Compound; Space group; System; Theory; Remark; Result
TiCl3; -; atomically thin sheet; AM05; -; electron affinity 5.04 eV
ordered Cd0.5Hg0.5BeS2; P3m1, trigonal; -; PBE+D3(BJ); -; theoretical band gap 1.08 eV
Ga3As2Sb; P3m1, trigonal; Sn-on-Sb substitution (site 1 of 2), 1 in 6; DFT (PBEsol); doubtful; "net spin moment of the cell 0.337 μB; largest spin moment on one atom 0.056 μB"
KI; -; (001)-cut slab, about 11 Å thick, with Cs for the outermost K; DFT (PBE); -; ionization energy 4.98 eV
rocksalt TaC; Fm-3m, cubic; neutral Ta-site vacancy, 32-atom cell, Ta-rich; DFT (PBE); -; formation energy 4.03 eV
Sr2NiMoO6; I4/m, tetragonal; (100) surface, 8.4 Å film; DFT (PBE); not the ground state; largest spin moment on one atom 1.118 μB
SbAlSe3; P3m1, trigonal; -; PBE+D3(BJ); -; bulk modulus 34 GPa
TiMo; C2/m, monoclinic; (110) surface, 6.9 Å film; DFT-LDA; -; density of states within about 0.2 eV of the Fermi level 1.199 states/eV per atom